Calculated properties

- orthorhombic Ta3Ge2Si4 (001) surface (C222, #21), 13.3 Å thick film: PET-OMat-S (machine-learned potential) surface energy 2.1 J/m²